{"formula": "HCOOH* dissociation to COOH* + H* on O/Mo(110) with 6.2 O atoms/nm²", "case": "supercell area of 1.12 nm²", "xc": "r2SCAN+rVV10//rev-vdW-DF2", "remark": "the same calculation in rev-vdW-DF2 missed its lab check on clean surfaces' barriers; the barrier may be too high, as the path starts above the reactants' lowest state; the layer rearranges into a higher form than its reference, and a lower one may exist", "activation energy from the adsorbed reactant [eV]": 0.48}
{"formula": "gaseous Hf(CF3)(NMe2)3⁺", "case": "doublet, rearranged, cation of: tris(dimethylamido)(trifluoromethyl)hafnium", "xc": "ωB97X-D3(BJ)", "shortest Hf–C distance [Å]": 2.243, "shortest Hf–N distance [Å]": 1.979}
{"formula": "amorphous In-Ga-Zn-O (In:Ga:Zn = 2:3:1)", "case": "O atom (bonded to 1 In and 2 Ga; 3.26 Å from the defect) at an O vacancy (charge +2; the missing O was bonded to 1 In, 2 Ga and 1 Zn; nearest metals Zn at 2.2 Å, Ga at 2.3 Å, Ga at 2.3 Å, In at 2.5 Å and Ga at 3.3 Å)", "xc": "HSE06 on r2SCAN geometries", "remark": "such values missed their lab check; a learned potential made the glass; includes a lasting rearrangement of the glass", "¹⁷O C_Q [MHz]": 5.40}
{"formula": "amorphous In-Zn-O with In:Zn = 1:1", "case": "H atom (neighbours Zn at 1.74 Å (which has 4 O), Zn at 1.78 Å (3 O); nearest O at 2.52 and 2.89 Å) at an O vacancy with one H 2.3 Å away (charge -1; as H on metal; the missing O was bonded to 1 In and 3 Zn; the metals nearest to the vacant site are In at 1.9 Å, Zn at 2.0 Å, Zn at 2.2 Å, Zn at 2.2 Å and In at 3.0 Å)", "xc": "r2SCAN", "remark": "such values missed their lab check, which had only other elements; a learned potential made the glass; it may ionize in a larger cell; metals trap two of the electrons, and in HSE06 such forms are almost never as stable as charge +1; the sign means little, as η is near 1", "quadrupolar coupling C_Q(²H) [MHz]": -0.033, "quadrupolar asymmetry parameter ηQ": 0.89}
{"formula": "tetragonal STO", "sg": "I4/mcm", "case": "substitutional Ta on the Ti site (Ta_{Ti}), net charge +1 e", "xc": "r2SCAN", "remark": "such values missed their lab check, which had only other elements", "Sr 3d ΔBE (initial state, defective minus perfect crystal, 8-atom average at 3.4 Å from the defect center) [eV]": 0.03, "defect-induced change in the 2p binding energy of one titanium atom 3.9 Å from the center of the defect (initial-state model, relative to the perfect crystal) [eV]": 0.03}
{"formula": "Br-covered InP(110) at a coverage of 10.9 Br atoms/nm², starting from the clean surface", "case": "removal of one surface atom as InBr2(g), 1.47 nm² supercell", "xc": "rev-vdW-DF2//r2SCAN+rVV10", "remark": "not checked against measurements; a rebuilt layer, which a real surface needn't reach; an upper bound", "removal energy at the easiest site found, with any ligands taken from the surface [eV]": 2.33}
{"formula": "pristine (-111) facet of m-HfO2", "case": "one impact of a neutral 50 eV Kr atom, normal impact, in-plane distance from the aim point 0.80 Å for O (depth 1.2 Å) and 1.59 Å for Hf (depth 1.2 Å), sample at 0 K, depths referenced to the topmost host atom, negative outward", "xc": "r2SCAN molecular dynamics", "remark": "one trajectory, not a mean", "kinetic energy of the projectile at t = 35.7 fs [eV]": 19.45, "kinetic energy of the projectile at t = 42.8 fs [eV]": 15.56, "kinetic energy of the projectile at t = 141.3 fs [eV]": 0.22, "kinetic energy of the projectile at t = 263.6 fs [eV]": 0.90, "kinetic energy of the projectile at t = 372.1 fs [eV]": 1.75, "kinetic energy of the projectile at t = 492.1 fs [eV]": 2.13}
{"formula": "solid Mn(hfac)2(C3H6O)2 (C3H6O has SMILES CC(C)=O)", "case": "molecular crystal, space group Cc, an ordered model of a disordered crystal", "xc": "rev-vdW-DF2", "remark": "this method missed its lab check on differences between like compounds; this functional's sublimation energies depend on the pseudopotentials", "electronic sublimation energy (no vibrational corrections) [kJ/mol]": 154.1, "enthalpy change on sublimation at 298 K [kJ/mol]": 148.2, "intermolecular cohesive energy (molecules fixed in their crystal conformation) [kJ/mol]": 164.4, "ΔE_intra (crystal conformation → relaxed gas-phase conformation) [kJ/mol]": -10.3}
{"formula": "pre-reactive complex for the protonolysis reaction YCl3 + CH3OH → Y(CH3O)Cl2 + HCl in the gas phase", "case": "in the singlet electronic state", "xc": "r2SCAN-D4//ωB97X-D3(BJ)", "remark": "not checked against measurements", "H(298 K) − ΣH(free reactants, 298 K) [kJ/mol]": -128.2}
{"formula": "m-phase HfO2(001) on an amorphous SiO2 layer", "case": "O atom (bonded to 1 H at 1.03 Å, 1 Si at 1.63 Å and 1 Hf at 2.17 Å; bonded to the added H; 0.8 Å into the amorphous SiO2 from the interface) at interstitial H (charge +1; 0.6 Å into the amorphous SiO2 from the interface) in a stack", "xc": "HSE06 ΔSCF", "remark": "atoms' shifts narrowly missed their lab check; one small model of the interface", "O 1s CLS vs. the same atom with the defect absent [eV]": 2.68}
{"formula": "reaction CH3OH* → CH3* + OH* on Ir(111) precovered with 2.5 Me-amd per nm²", "case": "1.61 nm² cell, Me-amd: N,N'-dimethylacetamidinate", "xc": "optB88-vdW//rev-vdW-DF2", "remark": "not checked against measurements", "reaction energy E_rxn, non-interacting separate adsorbates [eV]": -0.04}
{"formula": "magnesium interstitial in amorphous Ta3N5", "case": "EF = (E_VBM + E_CBM)/2", "xc": "DD-PBE0 on r2SCAN geometries", "remark": "not checked against measurements; a learned potential made the glass", "ground-state charge state [e]": 2}
{"formula": "one Ta atom on free-standing pristine monolayer h-BN, at 2% biaxial tension", "case": "at the transition state for crossing the sheet", "xc": "r2SCAN+rVV10", "distance of the atom from the monolayer mid-plane [Å]": 0.81, "q_Bader(Ta) [e]": 1.54, "μ_Ta (Hirshfeld) [Bohr magnetons]": 0.90, "spin moment of the whole cell (N↑ − N↓) [Bohr magnetons]": 1, "shortest Ta-N distance [Å]": 1.96, "shortest Ta-B distance [Å]": 2.04}
{"formula": "polar o-Hf0.5Zr0.5O2 with 12.5% of the cations replaced by Y and 3.12% of the O sites left vacant as compensation", "case": "(001)-oriented film at 0% epitaxial strain, biaxial, one Hf14Zr14Y4O62 special quasirandom structure, uniform switching through the Pbcm phase, oxygen ions passing through the cation planes", "xc": "r2SCAN+rVV10", "volume per cation site at the transition state [Å3]": 33.79, "calculated Eg (at the transition state) [eV]": 3.67}
{"formula": "ordered PbZr0.5Ti0.5O3", "sg": "R3m", "case": "Ag interstitial (Ag_{i}), chemical potentials referenced to the elemental phases", "xc": "r2SCAN with HSE06 band edges", "remark": "a lower state may be missing; not checked against measurements", "formation energy with the Fermi level at midgap [eV]": 2.91, "favored charge state for the Fermi level at the gap center [e]": 1}
{"formula": "amorphous In-Ga-Zn-O (In:Ga:Zn = 1:4:1)", "case": "O atom (bonded to 2 Ga and 1 Zn; 2.70 Å from the defect) at an O vacancy (charge +2; the missing O was bonded to 1 Ga and 2 Zn; nearest metals Ga at 2.2 Å, Zn at 2.4 Å, Zn at 2.6 Å, Ga at 3.2 Å and Ga at 3.5 Å)", "xc": "r2SCAN", "remark": "such values missed their lab check; a learned potential made the glass; includes a lasting rearrangement of the glass", "¹⁷O C_Q [MHz]": 5.10, "quadrupolar asymmetry parameter ηQ": 0.58}
{"formula": "the aqueous cleavage of the Si-N bond of Si(NHSiH3)(NH2)2-NH2 (a cluster model of silicon nitride) by water (helped by NH3)", "case": "3 further explicit waters, etchant at 1 mol/L, associative path", "xc": "LC-ωPBE-D3(BJ)/SMD//B3LYP-D4", "remark": "this method missed its lab check; the change with temperature is unreliable; ωB97M-V's Si-N barriers are far below those from measured etch rates", "log10 of the Eyring rate constant per bond (s⁻¹) at 80 °C and 1 M etchant": 1.3}
{"formula": "isolated V adatom on H-terminated 4H-SiC(0001) (one H per topmost Si)", "xc": "HSE06+D3(BJ)//r2SCAN+rVV10", "remark": "the same calculation in r2SCAN+rVV10 missed its lab check on metal adatoms", "energy change on adsorbing an isolated atom on the surface (negative if bound) [eV]": -1.030}
{"formula": "SiHCl2 adsorbed on Si-terminated CoSi2(111) precovered with 3.4 (EtCp) per nm²", "case": "1.49 nm² cell", "xc": "rev-vdW-DF2", "remark": "the layer has a lower arrangement that the search missed", "net charge of the adsorbed species by Bader analysis [e]": -0.27, "change in surface work function after adsorption [eV]": 0.46, "highest harmonic vibrational frequency of the adsorbate [cm^-1]": 2195}
{"formula": "2 H added to a regular As-As bond near the interface of Al2O3 on the As-terminated (001) face of In0.5Ga0.5As", "case": "1.2 Å from interface 2 on the In0.5Ga0.5As side, bottom As-terminated In0.5Ga0.5As(001) surface in contact with Al2O3", "xc": "HSE06", "remark": "one site in one model; includes a wider rearrangement of the stack; not checked against measurements", "energy released on binding 2 free H atoms at constant charge +1 [eV]": 4.70}
{"formula": "pre-reactive complex for gas-phase ligand exchange between Ru(CH3)2Cl2 and Al(CH3)3 to form Ru(CH3)3Cl and Al(CH3)2Cl", "case": "total spin 1", "xc": "PW6B95-D3(BJ)//ωB97X-D3(BJ)", "remark": "not checked against measurements", "H(298 K) − ΣH(free reactants, 298 K) [kJ/mol]": -76.5}
{"formula": "AlN (aluminum nitride)", "case": "substitutional Hf on the Al site neighboring a missing Al atom (Hf_{Al}–V_{Al}), charge -1, spin 1/2, about C1 symmetry, nucleus: N with 4 Al at 1.88 to 1.90 Å, 2.89 Å from the atom with the most spin", "xc": "DD-PBE0 on HSE06 geometries", "¹⁴N Fermi contact hyperfine constant [MHz]": 4.17, "dipolar hyperfine coupling T of ¹⁴N (A∥ = A_iso + 2T) [MHz]": 1.95, "¹⁴N nuclear quadrupole coupling constant [MHz]": -0.05, "∫(ρ↑ − ρ↓) dV over the atom's Voronoi cell [electrons]": 0.033}
{"formula": "bilayer of WSiGeN4 (N-Si-N-W-N-Ge-N from the bottom) on WSiGeN4 (N-Ge-N-W-N-Si-N from the bottom) in AbBcBbA BcCaCcB stacking", "case": "atomic planes listed from the bottom, A/B/C for anions and a/b/c for cations", "xc": "optB86b-vdW", "remark": "not checked against measurements", "interlayer gap Δz between the interfacial atomic planes [Å]": 2.981, "potential step (top vacuum minus bottom vacuum) [mV]": 170.6, "ω_shear (rigid layers) [cm^-1]": 14.8, "wavenumber of the rigid-layer breathing mode [cm^-1]": 25.9, "change in average atomic-site electrostatic potential from the bottom layer to the top layer [mV]": 167.1}
{"formula": "a bilayer of WSiGeN4 (N-Ge-N-W-N-Si-N from the bottom) on MoSi2N4 with its upper layer shifted 5/12 of the cell's long diagonal from AbBcBbA AcCbCcA stacking", "case": "sites lettered from the bottom, anions in capitals, strained to a common lattice, AbBcBbA BaAcAaB is at 1/3", "xc": "r2SCAN+rVV10", "remark": "not checked against measurements", "ΔE vs. AbBcBbA BaAcAaB stacking [meV per unit cell]": 14.45, "interlayer gap Δz between the interfacial atomic planes [Å]": 2.917, "potential step (top vacuum minus bottom vacuum) [mV]": 596.4}
{"formula": "clean (100) facet of the cubic polymorph of TaN (distorted structure)", "case": "surface Ta atom (bonded to 5 N, and to 2 C of the adsorbate; 0.1 Å below the adsorbate-free surface's top heavy atom; one of 2 alike) beside intact adsorbed dicobalt hexacarbonyl tert-butylacetylene, coverage 0.65 × 10¹⁴ cm⁻²", "xc": "RPBE ΔSCF on r2SCAN+rVV10 geometries", "remark": "its lab check passed, but had no case like this; the thin slab distorts; the surface is metastable, as it has a lower form; a lower magnetic state wasn't used; partly dissociated, with a bond stretched by over 18%; the slab is probably too thin, so it may be 0.4 eV off; its calibration, in a metal, may not carry over", "binding energy of the Ta 4f7/2 photoemission line (zero at the Fermi level, calibrated using one measured line) [eV]": 23.79}
{"formula": "the reaction SiHBr2* → SiHBr* + Br* on Si-terminated Mo5Si3(110)", "xc": "harmonic transition-state theory on RPBE//rev-vdW-DF2", "base-10 logarithm of the forward reaction rate constant in s⁻¹ at 200 °C": 3.8, "base-10 logarithm of the forward reaction rate constant in s⁻¹ at 300 °C": 5.3, "base-10 logarithm of the forward reaction rate constant in s⁻¹ at 400 °C": 6.5, "log10 of the reverse reaction rate per site in s⁻¹ at unit coverages and 300 °C": 2.9}
{"formula": "oxidation of the Si-H bond in the SiGe cluster model Si(GeH3)(SiH3)2-H by aqueous peracetic acid", "case": "single-step oxidation in 1 M etchant, 3 extra water molecules treated explicitly", "xc": "ωB97M-V/C-PCM//B3LYP-D4", "remark": "this method missed its lab check", "ΔGTS relative to separated reactants, Si-O formation, H-O formation, Si-H scission, O-O scission and H transfer, 25 °C [kJ/mol]": 156.3}
{"formula": "Cl-passivated Si(111) (one Cl per top-layer Si) after substitution of F for Cl at 0.9 nm⁻²", "case": "recoil ejection of F from the surface, F atom 0.46 Å below the topmost atom, with 1 F-Si bond to the surface, recoil along the outward surface normal, 1.15 nm² cell, 0 K", "xc": "r2SCAN molecular dynamics", "remark": "this method missed its lab check on differences between elements' cohesive energies", "recoil energy threshold [eV]": 6.61, "recoil-threshold to frozen-atom-removal energy ratio": 1.15}
{"formula": "non-crystalline Al2O3 layer over a non-crystalline InGaZnO4 underlayer", "case": "Al atom (bonded to 4 O at 1.72 to 1.87 Å; bonded to the added O; 3.8 Å into the amorphous Al2O3 from the interface) at interstitial O (charge 0; 2.3 Å into the amorphous Al2O3 from the interface) in a stack", "xc": "r2SCAN ΔSCF on HSE06 geometries", "remark": "atoms' shifts narrowly missed their lab check; one small model of the interface; includes a wider rearrangement of the stack; atoms move off their sites; the frozen core made Al's shifts 12% off in test molecules", "Al 2p core-electron binding energy shift (ΔCEBE), zeroed at the interior average of the amorphous Al2O3 film without the defect [eV]": 0.35}
{"formula": "B on C's site with added H near the interface of SiO2 on the polar faces of 4H-SiC", "case": "3.8 Å into the 4H-SiC from interface 1, the Si face, (0001), of 4H-SiC against SiO2", "xc": "HSE06", "remark": "one site in one model; shallow levels aren't counted; the passivant doesn't stay bonded at the defect", "most stable defect charge state at the valence-band edge of 4H-SiC [e]": 0.00, "thermodynamically stable charge state with the Fermi level at the 4H-SiC CBM [e]": -2}
{"formula": "amorphous In-Zn oxide (In:Zn = 1:2)", "case": "O atom (bonded to 1 In and 3 Zn; 3.22 Å from the defect) at an O vacancy holding two H (charge +2; as one H on metal and a hydroxyl; the missing O was bonded to 2 In and 1 Zn; nearest metals Zn at 1.9 Å, In at 2.0 Å, In at 2.0 Å, In at 3.2 Å and Zn at 3.9 Å)", "xc": "r2SCAN", "remark": "such values missed their lab check; a learned potential made the glass", "¹⁷O C_Q [MHz]": -3.28, "quadrupolar asymmetry parameter ηQ": 0.61}
{"formula": "reaction ZnCl2 + (CH3)3CNH2 → Zn((CH3)3CNH)Cl + HCl in the gas phase", "xc": "collision-limit rate theory on ωB97M-V//ωB97X-D3(BJ)", "remark": "this method missed its lab check on rates; no saddle was found, and the real rate may be far lower", "log10 of an upper limit on the rate constant (cm³ molecule⁻¹ s⁻¹) at 100 °C in the high-pressure limit": -23.4, "log10 of an upper limit on the rate constant (cm³ molecule⁻¹ s⁻¹) at 200 °C in the high-pressure limit": -20.4, "log10 of an upper limit on the rate constant (cm³ molecule⁻¹ s⁻¹) at 300 °C in the high-pressure limit": -18.4, "log10 of an upper limit on the rate constant (cm³ molecule⁻¹ s⁻¹) at 400 °C in the high-pressure limit": -17.0}